Calculated properties

Calculations on a neutral Nb vacancy (3-fold site) in Nb6CP2 in C2/m (27-atom cell, from the pure elements) with PET-OMAD-S (machine-learned potential) yield a formation energy E_f of 2.70 eV. Calculations on a neutral sodium vacancy in Na2FrSbS4 in I-42m, no. 121 (32-atom supercell, elemental reference states) with r2SCAN+D3(BJ) yield a formation energy E_f of 3.98 eV.